At the optPBE-vdW level, B substituting for C in Si4CGe3 (P3m1, #156) (1 in 4) shows an electronic DOS in a window of about ±0.4 eV centered on the Fermi energy of 0.105 states/eV per atom.
According to PET-OMat-S (machine-learned potential), TaNb3B4 (Pm-3m) has a formation energy of -0.62 eV atom⁻¹.
At the MS-PBEl level, the neutral Se vacancy (site 7 of 9) in Ti2Sn3SSe9 (P1, #1) (30-atom cell) shows an electronic DOS in a window of about ±0.4 eV centered on the Fermi energy of 0.223 states/eV per atom.
According to GGA-PBEsol, neutral Sn on the Pb site (site 3 of 3) in Pb6SnS7 (Immm, #71) (28-atom cell, from the pure elements) (remark: doubtful: it relaxed to a cell whose proportions differ from the given one's by over 8%) has a defect formation enthalpy ΔHf of 0.21 eV.